DFT results

At the DFT (PBEsol) level, In3AlPSb3 in R3m shows an E_form of -0.1 eV/atom.
At the hybrid DFT (HSE06) level, the (100) face of Rh₄SbZn₃ in I4/mmm, No. 139 (8.6 Å film) shows an E_vac − EF of 4.6 eV.
According to DFT (LDA), a neutral missing Zn atom (site 1 of 2) in Ca₅SbZn₂ in Fmmm, No. 69 (32-atom cell) has an electronic density of states near the Fermi level (within about 0.4 eV) of 0.848 states/eV per atom.
At the DFT (r2SCAN) level, neutral antisite P on the I sublattice in Ba₂IP in R-3m, No. 166 (28-atom cell) shows an avg. 1NN radial relaxation around the defect (+ outward, − inward) of -0.142 Å and a maximum host-atom displacement of 0.143 Å.
According to DFT (r2SCAN), a neutral missing Ga atom (site 4 of 6) in AsGa₃NP in P3m1, No. 156 (36-atom cell) has an avg. 1NN radial relaxation around the defect (+ outward, − inward) of 0.048 Å and a maximum host-atom displacement of 0.654 Å.
At the vdW-DF2 level, the (100) face of GeSi₂Ti₂V in Cmmm, No. 65 (10.6 Å film) (remark: doubtful: it includes the strain energy of another functional's geometry) shows a surface energy of 0.9 J/m2.
According to DFT (PBEsol), the (100) surface of InPO4 in I-4 (7.8 Å film) has an electron affinity χ of 4.9 eV.
According to hybrid DFT (HSE06), the (11-20) face of ordered AlAs₀.₂₅Sb₀.₇₅ in P3m1, No. 156 (4.3 Å film) has an IP of 5.8 eV.